{"formula": "amorphous mixed oxide of indium, gallium and zinc in the atomic proportions 1:4:1", "case": "Ga atom (bonded to 5 O; 3.81 Å from the defect) at interstitial H (charge +1; as a hydroxyl; nearest metals Ga at 2.3 Å, Zn at 2.5 Å, Ga at 2.5 Å, Ga at 2.5 Å and Zn at 2.8 Å)", "xc": "r2SCAN meta-GGA", "remark": "not checked against measurements; a learned potential made the glass; without the cell's charged background, about 0.2 eV higher per unit of positive charge; with the core hole its sign may differ", "Ga 1s binding energy shift in the initial-state approximation, relative to the Ga mean in the pristine film [eV]": 0.42, "initial-state chemical shift of the Ga 1s XPS binding energy from the same atom's defect-free value [eV]": 0.00}
{"formula": "amorphous InGaZnO4 (a-InGaZnO4)", "case": "Ga atom (bonded to 4 O; 3.57 Å from the defect) at an O vacancy holding two H (charge +2; as one H on metal and a hydroxyl; the missing O was bonded to 3 In and 1 Zn; nearest metals In at 1.8 Å, Zn at 2.0 Å, In at 2.4 Å, In at 2.6 Å and Ga at 3.5 Å)", "xc": "r2SCAN meta-GGA", "remark": "not checked against measurements; a learned potential made the glass; includes a lasting rearrangement of the glass; without the cell's charged background, about 0.2 eV higher per unit of positive charge; with the core hole its sign may differ", "Ga 1s binding energy shift in the initial-state approximation, relative to the Ga mean in the pristine film [eV]": -0.47, "initial-state chemical shift of the Ga 1s XPS binding energy from the same atom's defect-free value [eV]": -0.05}
{"formula": "amorphous mixed oxide of indium, gallium and zinc in the atomic proportions 1:2:1", "case": "Ga atom (bonded to 4 O; 3.67 Å from the defect) at an O vacancy (charge 0; the missing O was bonded to 2 Ga and 1 Zn; nearest metals Zn at 1.6 Å, Ga at 1.6 Å, Ga at 1.6 Å, Ga at 3.1 Å and Ga at 3.3 Å)", "xc": "r2SCAN meta-GGA", "remark": "not checked against measurements; a learned potential made the glass; with the core hole its sign may differ", "Ga 1s binding energy shift in the initial-state approximation, relative to the Ga mean in the pristine film [eV]": 0.06, "initial-state chemical shift of the Ga 1s XPS binding energy from the same atom's defect-free value [eV]": -0.09}
{"formula": "amorphous In-Ga mixed oxide with a molar In-to-Ga ratio of 1:5", "case": "Ga atom (bonded to 4 O; 3.81 Å from the defect) at interstitial H (charge -1; as H on metal; nearest metals Ga at 1.7 Å, Ga at 1.8 Å, Ga at 2.3 Å, Ga at 2.8 Å and In at 3.3 Å)", "xc": "r2SCAN meta-GGA", "remark": "not checked against measurements; a learned potential made the glass; usually not the lowest form at this charge; without the cell's charged background, about 0.2 eV higher per unit of positive charge; with the core hole its sign may differ", "Ga 1s binding energy shift in the initial-state approximation, relative to the Ga mean in the pristine film [eV]": -0.17, "initial-state chemical shift of the Ga 1s XPS binding energy from the same atom's defect-free value [eV]": -0.07}
{"formula": "amorphous Ga-Zn mixed oxide with a molar Ga-to-Zn ratio of 1:1", "case": "Ga atom (bonded to 4 O; 3.99 Å from the defect) at interstitial H (charge +1; as a hydroxyl; nearest metals Ga at 2.4 Å, Ga at 2.4 Å, Ga at 2.9 Å, Ga at 3.1 Å and Ga at 3.7 Å)", "xc": "r2SCAN meta-GGA", "remark": "not checked against measurements; a learned potential made the glass; without the cell's charged background, about 0.2 eV higher per unit of positive charge; with the core hole its sign may differ", "Ga 1s binding energy shift in the initial-state approximation, relative to the Ga mean in the pristine film [eV]": 0.08, "initial-state chemical shift of the Ga 1s XPS binding energy from the same atom's defect-free value [eV]": 0.07}
{"formula": "amorphous Ga2O3 (a-Ga2O3)", "case": "Ga atom (bonded to 4 O; to 5 O without the defect; 2.30 Å from the defect) at an O vacancy (charge 0; the missing O was bonded to 3 Ga; nearest metals Ga at 1.4 Å, Ga at 1.5 Å, Ga at 2.3 Å, Ga at 3.2 Å and Ga at 3.6 Å)", "xc": "r2SCAN meta-GGA", "remark": "not checked against measurements; a learned potential made the glass; with the core hole its sign may differ", "Ga 1s binding energy shift in the initial-state approximation, relative to the Ga mean in the pristine film [eV]": -0.56, "initial-state chemical shift of the Ga 1s XPS binding energy from the same atom's defect-free value [eV]": -0.01}
{"formula": "amorphous mixed oxide of indium, gallium and zinc in the atomic proportions 3:1:1", "case": "Ga atom (bonded to 5 O; 2.85 Å from the defect) at interstitial H (charge +1; as a hydroxyl; nearest metals In at 2.6 Å, In at 2.7 Å, In at 2.8 Å, Ga at 2.8 Å and In at 3.0 Å)", "xc": "r2SCAN meta-GGA", "remark": "not checked against measurements; a learned potential made the glass; without the cell's charged background, about 0.2 eV higher per unit of positive charge; with the core hole its sign may differ", "Ga 1s binding energy shift in the initial-state approximation, relative to the Ga mean in the pristine film [eV]": 0.22, "initial-state chemical shift of the Ga 1s XPS binding energy from the same atom's defect-free value [eV]": 0.15}
{"formula": "amorphous In-Ga oxide (In:Ga = 1:1)", "case": "Ga atom (bonded to 4 O; 3.22 Å from the defect) at an O vacancy (charge 0; the missing O was bonded to 3 In; nearest metals In at 1.8 Å, In at 2.0 Å, In at 2.0 Å, Ga at 3.2 Å and In at 3.6 Å)", "xc": "r2SCAN meta-GGA", "remark": "not checked against measurements; a learned potential made the glass; with the core hole its sign may differ", "Ga 1s binding energy shift in the initial-state approximation, relative to the Ga mean in the pristine film [eV]": 0.31, "initial-state chemical shift of the Ga 1s XPS binding energy from the same atom's defect-free value [eV]": 0.06}
{"formula": "amorphous Ga-Zn mixed oxide with a molar Ga-to-Zn ratio of 1:2", "case": "Ga atom (bonded to 4 O; 3.09 Å from the defect) at interstitial H (charge +1; as a hydroxyl; nearest metals Zn at 2.5 Å, Zn at 2.7 Å, Zn at 2.8 Å, Ga at 2.8 Å and Ga at 3.1 Å)", "xc": "r2SCAN meta-GGA", "remark": "not checked against measurements; a learned potential made the glass; includes a lasting rearrangement of the glass; without the cell's charged background, about 0.2 eV higher per unit of positive charge; with the core hole its sign may differ", "Ga 1s binding energy shift in the initial-state approximation, relative to the Ga mean in the pristine film [eV]": -0.34, "initial-state chemical shift of the Ga 1s XPS binding energy from the same atom's defect-free value [eV]": 0.13}
{"formula": "amorphous mixed oxide of indium, gallium and zinc in the atomic proportions 1:3:2", "case": "Ga atom (bonded to 4 O; 3.48 Å from the defect) at interstitial H (charge +1; as a hydroxyl; nearest metals Ga at 2.3 Å, Zn at 2.4 Å, Zn at 2.7 Å, Zn at 2.7 Å and Ga at 3.2 Å)", "xc": "r2SCAN meta-GGA", "remark": "not checked against measurements; a learned potential made the glass; without the cell's charged background, about 0.2 eV higher per unit of positive charge; with the core hole its sign may differ", "Ga 1s binding energy shift in the initial-state approximation, relative to the Ga mean in the pristine film [eV]": 0.01, "initial-state chemical shift of the Ga 1s XPS binding energy from the same atom's defect-free value [eV]": 0.10}
{"formula": "amorphous mixed oxide of indium, gallium and zinc in the atomic proportions 1:3:6", "case": "Ga atom (bonded to 4 O; 2.86 Å from the defect) at an O vacancy (charge +2; the missing O was bonded to 1 In, 2 Ga and 1 Zn; nearest metals Zn at 2.3 Å, In at 2.6 Å, Ga at 2.8 Å, Ga at 2.9 Å and Ga at 3.1 Å)", "xc": "r2SCAN meta-GGA", "remark": "not checked against measurements; a learned potential made the glass; without the cell's charged background, about 0.2 eV higher per unit of positive charge; with the core hole its sign may differ", "Ga 1s binding energy shift in the initial-state approximation, relative to the Ga mean in the pristine film [eV]": -0.01, "initial-state chemical shift of the Ga 1s XPS binding energy from the same atom's defect-free value [eV]": -0.13}
{"formula": "amorphous mixed oxide of indium, gallium and zinc in the atomic proportions 2:1:3", "case": "Ga atom (bonded to 4 O; 3.52 Å from the defect) at an O vacancy holding two H (charge +2; as one H on metal and a hydroxyl; the missing O was bonded to 1 In and 2 Zn; nearest metals Zn at 1.9 Å, In at 2.2 Å, Zn at 2.4 Å, In at 3.1 Å and Zn at 3.6 Å)", "xc": "r2SCAN meta-GGA", "remark": "not checked against measurements; a learned potential made the glass; without the cell's charged background, about 0.2 eV higher per unit of positive charge; with the core hole its sign may differ", "Ga 1s binding energy shift in the initial-state approximation, relative to the Ga mean in the pristine film [eV]": -0.11, "initial-state chemical shift of the Ga 1s XPS binding energy from the same atom's defect-free value [eV]": 0.19}
{"formula": "amorphous mixed oxide of indium, gallium and zinc in the atomic proportions 4:2:3", "case": "Ga atom (bonded to 4 O; to 5 O without the defect; 2.92 Å from the defect) at an O vacancy (charge +2; the missing O was bonded to 3 In and 1 Ga; nearest metals In at 2.0 Å, In at 2.4 Å, In at 2.7 Å, Ga at 2.9 Å and In at 3.2 Å)", "xc": "r2SCAN meta-GGA", "remark": "not checked against measurements; a learned potential made the glass; without the cell's charged background, about 0.2 eV higher per unit of positive charge; with the core hole its sign may differ", "Ga 1s binding energy shift in the initial-state approximation, relative to the Ga mean in the pristine film [eV]": -0.06, "initial-state chemical shift of the Ga 1s XPS binding energy from the same atom's defect-free value [eV]": -0.06}
{"formula": "amorphous In-Ga-Zn oxide (In:Ga:Zn = 2:3:1)", "case": "Ga atom (bonded to 4 O; 3.03 Å from the defect) at interstitial H (charge +1; as a hydroxyl; nearest metals Ga at 2.6 Å, In at 2.6 Å, Ga at 2.7 Å, In at 2.8 Å and In at 3.0 Å)", "xc": "r2SCAN meta-GGA", "remark": "not checked against measurements; a learned potential made the glass; without the cell's charged background, about 0.2 eV higher per unit of positive charge; with the core hole its sign may differ", "Ga 1s binding energy shift in the initial-state approximation, relative to the Ga mean in the pristine film [eV]": 0.21, "initial-state chemical shift of the Ga 1s XPS binding energy from the same atom's defect-free value [eV]": -0.05}
{"formula": "amorphous In-Ga-Zn oxide (In:Ga:Zn = 1:1:2)", "case": "Ga atom (bonded to 4 O; 3.46 Å from the defect) at an O vacancy (charge +2; the missing O was bonded to 2 Ga and 1 Zn; nearest metals Ga at 2.1 Å, Zn at 2.4 Å, Zn at 3.1 Å, Ga at 3.2 Å and Zn at 3.5 Å)", "xc": "r2SCAN meta-GGA", "remark": "not checked against measurements; a learned potential made the glass; without the cell's charged background, about 0.2 eV higher per unit of positive charge; with the core hole its sign may differ", "Ga 1s binding energy shift in the initial-state approximation, relative to the Ga mean in the pristine film [eV]": -0.05, "initial-state chemical shift of the Ga 1s XPS binding energy from the same atom's defect-free value [eV]": 0.03}
{"formula": "amorphous Ga-Zn mixed oxide with a molar Ga-to-Zn ratio of 5:1", "case": "Ga atom (bonded to 5 O and 1 H; to 5 O without the defect; 1.97 Å from the defect) at interstitial H (charge -1; as H on metal; nearest metals Ga at 1.7 Å, Ga at 2.0 Å, Ga at 2.5 Å, Zn at 2.9 Å and Ga at 3.1 Å)", "xc": "r2SCAN meta-GGA", "remark": "not checked against measurements; a learned potential made the glass; usually not the lowest form at this charge; without the cell's charged background, about 0.2 eV higher per unit of positive charge; with the core hole its sign may differ", "Ga 1s binding energy shift in the initial-state approximation, relative to the Ga mean in the pristine film [eV]": -0.21, "initial-state chemical shift of the Ga 1s XPS binding energy from the same atom's defect-free value [eV]": -0.23}
{"formula": "amorphous In-Ga oxide (In:Ga = 1:2)", "case": "Ga atom (bonded to 5 O and 1 H; to 5 O without the defect; 2.08 Å from the defect) at interstitial H (charge -1; as H on metal; nearest metals Ga at 1.5 Å, Ga at 2.1 Å, In at 2.8 Å, Ga at 2.8 Å and In at 2.9 Å)", "xc": "r2SCAN meta-GGA", "remark": "not checked against measurements; a learned potential made the glass; usually not the lowest form at this charge; without the cell's charged background, about 0.2 eV higher per unit of positive charge; with the core hole its sign may differ", "Ga 1s binding energy shift in the initial-state approximation, relative to the Ga mean in the pristine film [eV]": 0.01, "initial-state chemical shift of the Ga 1s XPS binding energy from the same atom's defect-free value [eV]": -0.04}
{"formula": "amorphous mixed oxide of indium, gallium and zinc in the atomic proportions 2:1:1", "case": "Ga atom (bonded to 5 O; 2.94 Å from the defect) at interstitial H (charge -1; as a hydroxyl; nearest metals In at 2.7 Å, In at 2.8 Å, In at 2.9 Å, Ga at 2.9 Å and Ga at 2.9 Å)", "xc": "r2SCAN meta-GGA", "remark": "not checked against measurements; a learned potential made the glass; metals trap two of the electrons, and in HSE06 such forms are almost never as stable as charge +1; includes a lasting rearrangement of the glass; without the cell's charged background, about 0.2 eV higher per unit of positive charge; with the core hole its sign may differ", "Ga 1s binding energy shift in the initial-state approximation, relative to the Ga mean in the pristine film [eV]": 0.17, "initial-state chemical shift of the Ga 1s XPS binding energy from the same atom's defect-free value [eV]": -0.10}
{"formula": "amorphous In-Ga-Zn oxide (In:Ga:Zn = 3:1:2)", "case": "Ga atom (bonded to 5 O; 2.85 Å from the defect) at interstitial H (charge -1; as a hydroxyl; nearest metals Zn at 2.5 Å, Ga at 2.9 Å, In at 2.9 Å, Ga at 2.9 Å and In at 3.0 Å)", "xc": "r2SCAN meta-GGA", "remark": "not checked against measurements; a learned potential made the glass; it may ionize in a larger cell; metals trap two of the electrons, and in HSE06 such forms are almost never as stable as charge +1; without the cell's charged background, about 0.2 eV higher per unit of positive charge; with the core hole its sign may differ", "Ga 1s binding energy shift in the initial-state approximation, relative to the Ga mean in the pristine film [eV]": 0.68, "initial-state chemical shift of the Ga 1s XPS binding energy from the same atom's defect-free value [eV]": 0.49}
{"formula": "amorphous mixed oxide of indium, gallium and zinc in the atomic proportions 2:2:1", "case": "Ga atom (bonded to 4 O; 2.70 Å from the defect) at interstitial H (charge +1; as a hydroxyl; nearest metals In at 2.4 Å, In at 2.6 Å, Ga at 2.7 Å, In at 3.1 Å and In at 3.3 Å)", "xc": "r2SCAN meta-GGA", "remark": "not checked against measurements; a learned potential made the glass; includes a lasting rearrangement of the glass; without the cell's charged background, about 0.2 eV higher per unit of positive charge; with the core hole its sign may differ", "Ga 1s binding energy shift in the initial-state approximation, relative to the Ga mean in the pristine film [eV]": 0.00, "initial-state chemical shift of the Ga 1s XPS binding energy from the same atom's defect-free value [eV]": 0.12}